Simulation summary

crystal & space group & functional & magnetocrystalline anisotropy constant [MJ/m³] & E$_{MCA}$ [meV per magnetic atom] \\
\hline
LaVSi3 & P63/mmc & r2SCAN + spin-orbit coupling & -0.029 & -0.016 \\